clean wurtzite ZnO(101̄0), surface Zn atom (bonded to 3 O, and to I of the adsorbate; level with the adsorbate-free surface's top heavy atom) beside reacted SiH2I2 (split into H2ISi (on O and Zn) and I (on Zn)), adsorbate coverage of 0.75 per nm² | r2SCAN ΔSCF on r2SCAN+rVV10 geometries (remark: its lab check passed, but had no case like this; its calibration, in a metal, may not carry over; other products may be lower) | Zn 2p3/2 core-level binding energy (CLBE, from the surface's pre-adsorption vacuum level, aligned to one measured peak) 1026.43 eV